1. V_N–H complex near the SiO₂/GaN(11̄00) interface, 0.5 Å into the GaN from interface 1: r²SCAN (remark: one site in one model; includes a wider rearrangement of the stack; its depth differs with its charge; the same calculation in HSE06 missed its lab check) transition level above valence band of GaN (+2/+1) 1.72 eV, transition level above valence band of GaN (+1/0) 1.91 eV
2. Ga substituting for Al near the interface of Al₂O₃ on GaN(0001), 4.9 Å into the amorphous Al2O3 from interface 2, the N face, (000-1), of GaN against Al2O3, at a site bonded to 5 O: HISS (remark: one site in one model; one charge is only metastable; includes a wider rearrangement of the stack; the same calculation in HSE06 missed its lab check) transition level above valence band of GaN (0/-1) 5.77 eV